Compound  Symmetry  Case  Functional  Remark  Result
MgZnO2 (Pmc21) with Hf on 6.25% of the Mg sites (1.3×10²¹ cm⁻³)  -  ordered alloy, periodic array of neutral dopants, at the undoped r2SCAN lattice, no spin-orbit coupling  DFT (r2SCAN)  not checked against measurements  dopant scattering potential for electrons (rms matrix element times cell volume, between states 0.74 Å⁻¹ apart and 1.26 eV from the band edge) 57 eV Å³
first intermediate in the aqueous cleavage of the Si-Si bond of SiH3-SiH3 (a cluster model of silicon) by HF2⁻  -  4 further explicit waters, etchant at 1 mol/L, associative path; at this point: adduct  ωB97M-V/SMD//B3LYP-D4  -  Si-Si Wiberg bond order (bond to the leaving group) 0.86; intrinsic atomic orbital charge on the central Si 0.63 e; intrinsic atomic orbital charge on the leaving Si 0.22 e; Si-F Wiberg bond order (new bond) 0.27
reaction Ni(CH3N(CH3)CH2C(CH3)O)* → Ni* + CH3N(CH3)CH2C(CH3)O* on Ni/Si-terminated NiSi(010) (axes b < a < c)  -  -  optB88-vdW//rev-vdW-DF2  this method puts whole depositions too far uphill  reaction energy (each species adsorbed separately) -0.19 eV
reaction NiCpN* → Ni(Cp)* + N* on Al-terminated NiAl(100)  -  -  harmonic transition-state theory on optB88-vdW//rev-vdW-DF2  the same calculation in rev-vdW-DF2 missed its lab check on barriers  log10 of the forward rate constant in s⁻¹ (200 °C) 8.0; log10 of the forward rate constant in s⁻¹ (300 °C) 8.9; log10 of the forward rate constant in s⁻¹ (400 °C) 9.5; log10 of the backward rate constant in s⁻¹ (300 °C, per site at unit coverages) -1.9
rutile GeO$_{2}$  P4$_{2}$/mnm, #136  rhodium incorporated on the germanium sublattice, charge -1, atom: O with 2 Ge at 1.84 to 1.85 Å and 1 Rh at 1.99 Å, 2.0 Å from the defect  PBEsol ΔSCF on r2SCAN geometries  such values missed their lab check  core-level O 1s binding-energy shift (relative to the perfect crystal) -0.69 eV
low-cristobalite SiO$_{2}$(101) (single-silanol coverage: 4.9 nm⁻²)  -  gain peak (mostly the antisymmetric deformation of CH3 bonded to O) in the infrared difference spectrum (after less before, reacting groups only, field normal to the surface, 20 cm-1 line width) of the step O-H* + Si(nPr)(OMe)3 → O-Si(OMe)3* + C3H8, in-plane cell area of 1.6 nm²  r2SCAN+rVV10  such values missed their lab check in r2SCAN+rVV10; the product may have lower forms  harmonic wavenumber 1483 cm-1
ordered Mg$_{0.25}$Zn$_{0.75}$Se  P-43m, #215  rhodium incorporated on the magnesium sublattice, ordered alloy  DD-RSH-CAM  less sure for a partly filled d or f shell  transition level above valence band (+1/0) 0.43 eV; transition level below conduction band (+1/0) 2.95 eV; transition level above valence band (0/-1) 2.48 eV; transition level below conduction band (0/-1) 0.90 eV
diamond cubic Si  Fd-3m  Pt on Si's site next to Sn on Si's site, charge -1, spin 1/2, about C1 symmetry, nucleus: Sn with 3 Si at 2.55 to 2.56 Å and 1 Pt at 2.56 Å, part of the defect, 2.56 Å from the atom with the most spin  DD-PBE0 on HSE06 geometries  sensitive to the k-mesh; the isotropic part lacks core polarization  isotropic ¹¹⁹Sn hyperfine coupling a 79.3 MHz; axial ¹¹⁹Sn hyperfine coupling b (A∥ = a + 2b) -1.97 MHz
amorphous Ga-Zn oxide (Ga:Zn = 5:1)  -  O atom (bonded to 3 Ga; 3.00 Å from the defect) at an O vacancy with one H 2.4 Å away (charge -1; as H on metal; the missing O was bonded to 3 Ga; the metals nearest to the vacant site are Ga at 1.5 Å, Ga at 1.7 Å, Ga at 2.1 Å, Ga at 3.1 Å and Zn at 3.4 Å)  LAK on r2SCAN geometries  such values missed their lab check; a learned potential made the glass; metals trap two of the electrons  quadrupole coupling C_Q of ¹⁷O 4.80 MHz
theta-Al$_{2}$O$_{3}$  -  hafnium incorporated on the aluminum sublattice paired with silicon incorporated on the aluminum sublattice, charge -1, spin 1/2, on the Al site with 4 O at a mean 1.77 Å and the Al site with 6 O at a mean 1.93 Å, about Cs symmetry, nucleus: O with 2 Al at 1.76 to 1.78 Å and 1 Hf at 2.04 Å, 2.04 Å from the atom with the most spin, mean of 2 alike  r2SCAN on HSE06 geometries  -  quadrupole coupling eQVzz/h of ¹⁷O -1.67 MHz; net spin on the atom (in its Voronoi cell) 0.067 electrons
substitutional As on the Ga site near the interface of HfO$_{2}$ on GaAs(110)  -  4.9 Å from interface 2 on the GaAs side, lower GaAs (110) abutting HfO$_{2}$, 4×As coordination  HISS  one site in one model; the same calculation in HSE06 missed its lab check  transition level above valence band of GaAs (+2/+1) 0.44 eV; transition level above valence band of GaAs (+1/0) 0.84 eV; transition level above valence band of GaAs (0/-2) 1.46 eV
In-Zn-O in the amorphous phase (In:Zn at. ratio 1:1)  -  O atom (bonded to 2 In and 2 Zn; 3.44 Å from the defect) at interstitial H (charge +1; as a hydroxyl; nearest metals Zn at 2.5 Å, Zn at 2.5 Å, Zn at 2.5 Å, In at 2.7 Å and In at 2.8 Å)  LAK on r2SCAN geometries  such values missed their lab check; a learned potential made the glass; includes a lasting rearrangement of the glass  quadrupole coupling C_Q of ¹⁷O 1.90 MHz
the reaction Hf(NH2)CpCl3* → Hf(HCl)Cp(NH)Cl2* on Hf/N-terminated HfN(100)  -  -  harmonic transition-state theory on RPBE//rev-vdW-DF2  an adsorbate's ring lies on the surface, and has nearly left its metal; the path's real top is probably higher; probably too high; only an estimate, as no saddle converged  log10 of the backward rate constant in s⁻¹ (300 °C) 9.1
MgO  Fm-3m  B on Mg's site next to F on O's site, charge +1, spin 1/2, about Cs symmetry, nucleus: O with 6 Mg at 2.10 to 2.12 Å, 3.0 Å from the atom with the most spin  DD-PBE0 on HSE06 geometries  -  isotropic ¹⁷O hyperfine coupling a -5.97 MHz; axial ¹⁷O hyperfine coupling b (A∥ = a + 2b) -0.38 MHz; quadrupole coupling eQVzz/h of ¹⁷O 0.40 MHz; net spin on the atom (in its Voronoi cell) 0.002 electrons
amorphous multicomponent oxide with In, Ga and Zn cations in a mole ratio of 1:1:4  -  Ga atom (bonded to 4 O; 3.54 Å from the defect) at interstitial H (charge -1; as a hydroxyl; nearest metals Ga at 2.4 Å, Ga at 2.6 Å, Ga at 2.6 Å, Zn at 2.7 Å and Zn at 2.8 Å)  HSE06 on r2SCAN geometries  such values missed their lab check; a learned potential made the glass; it may ionize in a larger cell; metals trap two of the electrons, and in HSE06 such forms are almost never as stable as charge +1; includes a lasting rearrangement of the glass; the sign means little, as η is near 1  quadrupole coupling C_Q of ⁷¹Ga 10.5 MHz
reactant complex of the gas-phase ligand exchange Cu(acac)2 + SiH2I2 → Cu(acac)I + SiH2IOC(CH3)(CHC(CH3)(O))  -  doublet; acac: acetylacetonate  ωB97X-D3(BJ)  -  entropy at 298 K and 1 bar relative to the separated reactants -162.3 J/(mol K); total Hirshfeld charge on the first reactant's atoms -0.01 e; net spin population on the first reactant's atoms 1.00
bare Mo(110) slab  -  O atom (bonded to C and Hf, and to Mo of the surface; one of 3 alike) of intact adsorbed Hf(OtBu)4, coverage = 0.65/nm2  r2SCAN ΔSCF on r2SCAN+rVV10 geometries  its lab check passed, but had no case like this  core-level O 1s binding energy (from the Fermi level, calibrated to one measured line) 531.28 eV
the reaction Co(Me-amd)2* → Co(CH3NC(CH3)NCH2)(Me-amd)* + H* on Co/Si-terminated CoSi2(110)  -  Me-amd: N,N'-dimethylacetamidinate  rev-vdW-DF2  this method puts whole depositions too far uphill  reaction energy (each species adsorbed separately) -0.28 eV
rutile SnO2  P42/mnm  Ca on Sn's site, net spin 3 μB at charge +1 and 2 μB at charge 0  DD-r2SCAN  the spin is unsure  transition level above valence band (+1/0) 0.93 eV; transition level below conduction band (+1/0) 3.05 eV
C$_{2}$H$_{5}$(ads) → C$_{2}$H$_{4}$(ads) + H(ads) on the Ir(100) surface  -  -  rev-vdW-DF2  -  C-H distance in the transition state (breaking bond) 1.44 Å; magnitude of the transition state's imaginary frequency (rigid slab) 812 cm-1; net Bader charge on the adsorbate in the transition state -0.02 e; zero-point correction to the forward barrier -0.13 eV
amorphous Ga2O3  -  O atom (bonded to 3 Ga at 1.87 to 1.97 Å), defect-free, quenched sample 8  LAK on r2SCAN geometries  such values missed their lab check; a learned potential made the glass  quadrupole coupling C_Q of ¹⁷O 5.38 MHz
reaction Al(CH3)(Cp)* → Al(Cp)* + CH3* on Al/Cu-terminated η2-CuAl(001) (axes b < c < a)  -  -  harmonic transition-state theory on optB88-vdW//rev-vdW-DF2  the same calculation in rev-vdW-DF2 missed its lab check on barriers  log10 of the forward rate constant in s⁻¹ (200 °C) 8.5; log10 of the forward rate constant in s⁻¹ (300 °C) 9.5; log10 of the forward rate constant in s⁻¹ (400 °C) 10.2; log10 of the backward rate constant in s⁻¹ (300 °C, per site at unit coverages) 8.3
AlP (F-43m) with Si on 3.12% of the P sites (7.6×10²⁰ cm⁻³)  -  periodic array of neutral dopants, at the undoped r2SCAN lattice, a competing form, site symmetry 3m  DFT (r2SCAN)  not checked against measurements  energy relative to the preferred form with site symmetry -43m -0.02 eV; mean nearest-neighbor distance of Si 2.444 Å; shortest nearest-neighbor distance of Si 2.408 Å; longest nearest-neighbor distance of Si 2.553 Å; displacement of Si from the lattice site 0.09 Å; magnetic moment per dopant 1 μB
rutile-structured TiO$_{2}$ with In-for-Ti and F-for-O substitutions (1 and 1, respectively, per 16-f.u. supercell)  -  most stable configuration found, cell and ions fully relaxed, Cm symmetry, ideal rutile axes (a ≤ b)  PBEsol on r2SCAN+rVV10 geometries  not checked against measurements  mean Born effective charge of O along a -2.99 e; mean Born effective charge of O along b -2.99 e; mean Born effective charge of O along c -3.66 e; mean Born effective charge of F along a -1.74 e; mean Born effective charge of F along b -1.74 e; mean Born effective charge of F along c -1.71 e
amorphous SiOₓ with x = 1.5 (modelled as Si44O66)  -  reaction Si-O + H2 → Si-H + H-O of one molecule with one Si-O bond, at one 1.66 Å bond picked for a low transition state, with the attacked Si bonded to 3 O and 1 Si, and the leaving O to 2 Si at an angle of 121° to the bond  r2SCAN on r2SCAN+rVV10 geometries  barely checked against measurements; the glass is a bond-switching model; probably about 0.2 eV too low, to judge by coupled cluster on molecules  transition-state energy (relative to the free gas and the empty glass) 2.07 eV; activation barrier (from the molecule's lowest state beside the bond) 2.05 eV
h-BN  -  carbon incorporated on the boron sublattice paired with carbon incorporated on the boron sublattice, at the measured lattice, charge +1, C2v symmetry, atom: the other of the defect's two C, with 3 N as neighbours  hybrid DFT (HSE06)  -  single-atom (Einstein) wavenumber (stiffest axis, with all other atoms held) 1189 cm-1
initially bare Cu(100), then modified (added Cl: 7.9 per nm²)  -  recoil ejection of Cl from the surface, kick along the outward normal to the Cl atom, which has 4 Cl-Cu bonds to the surface and is outermost, 1.01 nm² cell at 0 K  r2SCAN molecular dynamics  this method missed its lab check on differences between elements' cohesive energies; the fragment may still share charge with the slab where its flight was stopped; from the kinematics of one elastic head-on hit from behind, so not a sputtering threshold  minimum He ion energy to give the threshold recoil 9.36 eV; minimum Ne ion energy to give the threshold recoil 3.69 eV; minimum Ar ion energy to give the threshold recoil 3.42 eV; minimum Kr ion energy to give the threshold recoil 4.08 eV; minimum Xe ion energy to give the threshold recoil 5.10 eV; minimum electron energy to give the threshold recoil 52.4 keV
ordered Ga$_{0.5}$Al$_{0.5}$Sb  P-4m2, #115  lead incorporated on the gallium sublattice, ordered alloy  hybrid DFT (HSE06)  this method missed its lab check  highest stable charge 1 e; lowest stable charge 0.00 e
amorphous In-Zn oxide (In:Zn = 2:1)  -  Zn atom (bonded to 4 O; 3.13 Å from the defect) at an O vacancy holding one H (charge +1; as H on metal; the missing O was bonded to 3 In and 1 Zn; nearest metals In at 2.0 Å, Zn at 2.2 Å, In at 2.2 Å, In at 2.7 Å and Zn at 3.3 Å)  DFT (r2SCAN)  not checked against measurements; a learned potential made the glass; without the cell's charged background, about 0.2 eV higher per unit of positive charge; with the core hole its sign may differ  initial-state Zn 1s binding-energy shift (relative to its element's mean in the defect-free film) -0.23 eV; initial-state Zn 1s binding-energy shift (relative to the same atom without the defect) 0.00 eV
RuSi (ruthenium silicide)  Pm-3m, #221  sodium incorporated on the silicon sublattice  DFT (r2SCAN)  not checked against measurements; may not be converged with the cell's size  solution energy (against bulk Na and bulk Si) 1.13 eV
monoclinic HfO2  P21/c  C on O's site next to a vacancy of O, on the O site with 4 Hf neighbours at a mean 2.20 Å and the O site with 3 Hf neighbours at a mean 2.08 Å, net spin 1 μB at charge +3 and 0 μB at charge +2, in a metastable form at charge +3  hybrid DFT (HSE06)  it has rearranged away from the named sites; one charge is never the lowest (negative U); the host also self-traps holes; such values missed their lab check  emission width at 0 K (hole capture at charge +2) 0.47 eV
hexagonal La$_{2}$O$_{3}$  -  yttrium incorporated on the lanthanum sublattice paired with yttrium incorporated on the lanthanum sublattice, charge +1, spin 1/2, about Cs symmetry, nucleus: La with 7 O at 2.36 to 2.69 Å, 2.64 Å from the atom with the most spin  PBEsol on HSE06 geometries  the isotropic part lacks core polarization  isotropic ¹³⁹La hyperfine coupling a -11.3 MHz; axial ¹³⁹La hyperfine coupling b (A∥ = a + 2b) -0.89 MHz